Simulation summary

We ran r²SCAN on NaLuRuH6 (F-43m) (remark: doubtful) and found that its harmonic average of the effective mass of holes over crystal directions is 9.235 m_0. When Co$_{2}$GaNb (I4/mmm, #139) is calculated with r2SCAN+rVV10, the net magnetic moment μ is 0.50 μ_B/atom. As measured, Co2GaNb (Fm-3m) has a saturation moment per atom of 0.347 μB (at 4.2 or 5 K).